We ran r2SCAN + spin-orbit coupling on orthorhombic ordered Cs0.5K1.5Se (Pmc2_1) and found that its SOC-induced valence-band spin splitting is 0.00 meV and its spin-orbit-induced spin splitting in the conduction band is 0.00 meV.
When Cs2HI (R-3m) is calculated with r2SCAN + spin-orbit coupling, the SOC-induced valence-band spin splitting is 0.00 meV, the k-linear spin-splitting coefficient of the valence band is 0.00 eV Å, the spin-orbit-induced spin splitting in the conduction band is 0.00 meV and the conduction band spin splitting parameter αc is 0.00 eV Å.
When (NH4)2C4O4 (C2/m) is calculated with r2SCAN + spin-orbit coupling, the SOC-induced valence-band spin splitting is 0.00 meV, the k-linear spin-splitting coefficient of the valence band is 0.00 eV Å, the spin-orbit-induced spin splitting in the conduction band is 0.00 meV and the conduction band spin splitting parameter αc is 0.00 eV Å.
When tetragonal CsScCl2F2 (P4/mmm) is calculated with r2SCAN + spin-orbit coupling, the SOC-induced valence-band spin splitting is 0.00 meV, the k-linear spin-splitting coefficient of the valence band is 0.00 eV Å, the spin-orbit-induced spin splitting in the conduction band is 0.00 meV and the conduction band spin splitting parameter αc is 0.00 eV Å.
When LiAlPo2 (I-42d) is calculated with r2SCAN + spin-orbit coupling, the SOC-induced valence-band spin splitting is 6 meV, the k-linear spin-splitting coefficient of the valence band is 0.30 eV Å, the spin-orbit-induced spin splitting in the conduction band is 1 meV and the conduction band spin splitting parameter αc is 0.11 eV Å.
We ran r2SCAN + spin-orbit coupling on KNaBa2(BO3)2 (C2/m) and found that its SOC-induced valence-band spin splitting is 0.00 meV, its k-linear spin-splitting coefficient of the valence band is 0.00 eV Å, its spin-orbit-induced spin splitting in the conduction band is 0.00 meV and its conduction band spin splitting parameter αc is 0.00 eV Å.
We ran r2SCAN + spin-orbit coupling on trigonal CsAgB2Cl8 (P-3) and found that its SOC-induced valence-band spin splitting is 0.00 meV, its k-linear spin-splitting coefficient of the valence band is 0.00 eV Å, its spin-orbit-induced spin splitting in the conduction band is 0.00 meV and its conduction band spin splitting parameter αc is 0.00 eV Å.
We ran r2SCAN + spin-orbit coupling on trigonal Rb2Pb2AsP (P3m1) and found that its SOC-induced valence-band spin splitting is 86 meV, its spin-orbit-induced spin splitting in the conduction band is 210 meV and its conduction band spin splitting parameter αc is 2.2 eV Å.
When CaInBr3 (Cmcm) is calculated with r2SCAN + spin-orbit coupling, the SOC-induced valence-band spin splitting is 0.00 meV, the k-linear spin-splitting coefficient of the valence band is 0.00 eV Å, the spin-orbit-induced spin splitting in the conduction band is 0.00 meV and the conduction band spin splitting parameter αc is 0.00 eV Å.
We ran r2SCAN + spin-orbit coupling on triclinic C13H10CrO5 (P-1) and found that its SOC-induced valence-band spin splitting is 0.00 meV, its k-linear spin-splitting coefficient of the valence band is 0.00 eV Å, its spin-orbit-induced spin splitting in the conduction band is 0.00 meV and its conduction band spin splitting parameter αc is 0.00 eV Å.
We ran r2SCAN + spin-orbit coupling on cubic Zn3Sb4O6F6 (I-43m) and found that its SOC-induced valence-band spin splitting is 0.00 meV and its spin-orbit-induced spin splitting in the conduction band is 3 meV.
We ran r2SCAN + spin-orbit coupling on monoclinic C7HClKNO4 (P2_1/c) and found that its SOC-induced valence-band spin splitting is 0.00 meV, its k-linear spin-splitting coefficient of the valence band is 0.00 eV Å, its spin-orbit-induced spin splitting in the conduction band is 0.00 meV and its conduction band spin splitting parameter αc is 0.00 eV Å.
When orthorhombic K2ZrAs2 (Ibam) is calculated with r2SCAN + spin-orbit coupling, the SOC-induced valence-band spin splitting is 0.00 meV, the k-linear spin-splitting coefficient of the valence band is 0.00 eV Å, the spin-orbit-induced spin splitting in the conduction band is 0.00 meV and the conduction band spin splitting parameter αc is 0.00 eV Å.
When RbLi2BN2 (I4/mmm) is calculated with r2SCAN + spin-orbit coupling, the SOC-induced valence-band spin splitting is 0.00 meV, the k-linear spin-splitting coefficient of the valence band is 0.00 eV Å, the spin-orbit-induced spin splitting in the conduction band is 0.00 meV and the conduction band spin splitting parameter αc is 0.00 eV Å.
When triclinic PbMo2O5(SeO3)2 (P-1) is calculated with r2SCAN + spin-orbit coupling, the SOC-induced valence-band spin splitting is 0.00 meV, the k-linear spin-splitting coefficient of the valence band is 0.00 eV Å, the spin-orbit-induced spin splitting in the conduction band is 0.00 meV and the conduction band spin splitting parameter αc is 0.00 eV Å.
When orthorhombic MgAl2O4 (Imma) is calculated with r2SCAN + spin-orbit coupling, the SOC-induced valence-band spin splitting is 0.00 meV, the k-linear spin-splitting coefficient of the valence band is 0.00 eV Å, the spin-orbit-induced spin splitting in the conduction band is 0.00 meV and the conduction band spin splitting parameter αc is 0.00 eV Å.